We ran r2SCAN on Mo₃Al₄B₂ (P3̄m1) and found that its density is 5.63 g/cm³, its energy above competing phases is 224 meV/atom, its cohesive energy is 5.07 eV/atom and its states at Fermi level is 0.42 per eV per atom. We ran r2SCAN on TiV₂N₃ (P3̄m1) and found that its density is 5.79 g/cm³, its energy above competing phases is 65 meV/atom, its cohesive energy is 6.22 eV/atom and its states at Fermi level is 0.36 per eV per atom. We ran r2SCAN on Tl₅Si₂ (Pmm2) and found that its density is 9.40 g/cm³, its energy above competing phases is 30 meV/atom, its cohesive energy is 2.79 eV/atom and its states at Fermi level is 0.35 per eV per atom. When Sr₂SBr₂ (R3̄m) is calculated with r²SCAN+rVV10, the density is 3.76 g/cm³, the energy above competing phases is 51 meV/atom and the cohesive energy is 4.38 eV/atom. We ran r2SCAN on Ga₂SiO₅ (Cc) (NSP calculation) and found that its density is 4.94 g/cm³ and its cohesive energy is 5.44 eV/atom. When AgZn₂F₆ (P4₂/mnm) is calculated with r2SCAN, the density is 5.22 g/cm³, the energy above competing phases is 38 meV/atom and the cohesive energy is 3.36 eV/atom. We ran HSE06+D3 on CuPI₅ (P2₁) and found that its density is 5.18 g/cm³. When NaTaWN₄ (Pmn2₁) is calculated with r²SCAN+rVV10, the density is 7.30 g/cm³, the energy above competing phases is 80 meV/atom and the cohesive energy is 6.10 eV/atom. When Co₆Ni₆H₅ (P3̄m1) is calculated with r2SCAN, the density is 8.59 g/cm³, the energy above competing phases is 34 meV/atom, the cohesive energy is 3.98 eV/atom and the states at Fermi level is 0.47 per eV per atom. We ran r2SCAN on LiAl₃B₆O₁₂(OH)₄ (R3m) and found that its density is 3.37 g/cm³, its energy above competing phases is 43 meV/atom and its cohesive energy is 5.91 eV/atom. We ran r2SCAN on Sr₃Y₂Si₃ (Cmce) and found that its density is 3.73 g/cm³, its energy above competing phases is 62 meV/atom, its cohesive energy is 4.02 eV/atom and its states at Fermi level is 0.46 per eV per atom. When ordered Ni₃Ga₀.₅Al₀.₅ (P4/mmm) is calculated with r2SCAN, the density is 8.45 g/cm³, the energy above competing phases is 0 meV/atom, the cohesive energy is 4.65 eV/atom and the states at Fermi level is 0.51 per eV per atom. When ZrCoNi2P (Pmmn) is calculated with r²SCAN+rVV10, the density is 7.64 g/cm³, the energy above competing phases is 93 meV/atom, the cohesive energy is 5.55 eV/atom and the states at Fermi level is 0.62 per eV per atom. We ran r2SCAN on Cd₃CoCr₈S₁₆ (P6₃mc) and found that its density is 4.18 g/cm³, its energy above competing phases is 18 meV/atom and its cohesive energy is 3.95 eV/atom. When Hg4SiO4 (C2/c) is calculated with r²SCAN+rVV10, the density is 10.00 g/cm³, the energy above competing phases is 47 meV/atom and the cohesive energy is 3.33 eV/atom. When AuZn2In (Pmmn) is calculated with r²SCAN+rVV10, the density is 10.36 g/cm³, the energy above competing phases is 61 meV/atom, the cohesive energy is 2.60 eV/atom and the states at Fermi level is 0.30 per eV per atom.